When an O atom (bonded to 1 In, 1 Ga and 1 Zn; to 1 In, 1 Ga and 2 Zn without the defect; 1.73 Å from the defect) at interstitial H (charge -1; as a hydroxyl; nearest metals Zn at 2.4 Å, Zn at 2.4 Å, Zn at 2.5 Å, Zn at 2.5 Å and Ga at 2.6 Å) in reduced-density amorphous InGaZnO4 (ρ = 4.75 g cm⁻³) is calculated with LAK on r2SCAN geometries (remark: such values missed their lab check; a learned potential made the glass; it may ionize in a larger cell; metals trap two of the electrons, and in HSE06 such forms are almost never as stable as charge +1), the quadrupole coupling C_Q of ¹⁷O is -3.35 MHz.